Calculated properties

Cs2BaTa2O7 (I4/mmm) | r2SCAN meta-GGA | Bader volume averaged over Cs sites 31.9 Å^3 | Bader volume averaged over Ba sites 20.6 Å^3 | Bader volume averaged over Ta sites 9.2 Å^3 | Bader volume averaged over O sites 13.7 Å^3
ordered Cs0.5Na0.5H (P4/nmm) | r2SCAN meta-GGA | Bader volume averaged over Cs sites 41.3 Å^3 | Bader volume averaged over Na sites 10.2 Å^3 | Bader volume averaged over H sites 19.2 Å^3
CsZnMnCl5 (C2/c) | r2SCAN+U+rVV10 | Bader volume averaged over Cs sites 36.4 Å^3 | Bader volume averaged over Zn sites 12.6 Å^3 | Bader volume averaged over Mn sites 11.8 Å^3 | Bader volume averaged over Cl sites 31.9 Å^3
C14H18Cl2N2PdS2 (P21/c) | r2SCAN+rVV10 | Bader volume averaged over N sites 11.5 Å^3 | Bader volume averaged over H sites 5.9 Å^3 | Bader volume averaged over Pd sites 18.3 Å^3 | Bader volume averaged over C sites 10.5 Å^3 | Bader volume averaged over S sites 26.9 Å^3 | Bader volume averaged over Cl sites 30.1 Å^3
ZrNi2Zn20 (Fd-3m) | r2SCAN meta-GGA | Bader volume averaged over Zr sites 15.3 Å^3 | Bader volume averaged over Ni sites 12.6 Å^3 | Bader volume averaged over Zn sites 14.1 Å^3
C30H20Cu4N2O16 (P-1) | r2SCAN+rVV10 | Bader volume averaged over N sites 13.3 Å^3 | Bader volume averaged over H sites 5.4 Å^3 | Bader volume averaged over Cu sites 10.7 Å^3 | Bader volume averaged over C sites 9.1 Å^3 | Bader volume averaged over O sites 14.8 Å^3
HfIrCu4 (F-43m) | r2SCAN meta-GGA | Bader volume averaged over Hf sites 12.5 Å^3 | Bader volume averaged over Ir sites 20.4 Å^3 | Bader volume averaged over Cu sites 11.4 Å^3
Ca2Cu3ZnGa4 (P-4m2) | r2SCAN meta-GGA | Bader volume averaged over Ca sites 13.9 Å^3 | Bader volume averaged over Cu sites 18.0 Å^3 | Bader volume averaged over Zn sites 17.3 Å^3 | Bader volume averaged over Ga sites 19.4 Å^3
Mn3B (Cmcm) | r2SCAN meta-GGA | Bader volume averaged over Mn sites 11.0 Å^3 | Bader volume averaged over B sites 10.0 Å^3
MnFeIrGe (Pmn21) | r2SCAN meta-GGA | Bader volume averaged over Mn sites 10.0 Å^3 | Bader volume averaged over Fe sites 11.2 Å^3 | Bader volume averaged over Ir sites 18.9 Å^3 | Bader volume averaged over Ge sites 13.0 Å^3
BaCa3Rh (Imm2) | r2SCAN meta-GGA | Bader volume averaged over Ba sites 37.8 Å^3 | Bader volume averaged over Ca sites 30.2 Å^3 | Bader volume averaged over Rh sites 58.7 Å^3
Sc2Ir5SiB2 (P4/mbm) | r2SCAN meta-GGA | Bader volume averaged over Sc sites 9.2 Å^3 | Bader volume averaged over Ir sites 17.8 Å^3 | Bader volume averaged over Si sites 10.2 Å^3 | Bader volume averaged over B sites 6.8 Å^3